First-principles data

crystal, space group, method, remark, static dielectric constant, lab value
YSiGeTaO₈, "I4̄m2, #119", PBEsol, -, 13.7, -
zinc blende AlP, "F4̄3m, #216", SOGGA11, doubtful, 11.1, static permittivity 9.8 (zincblende)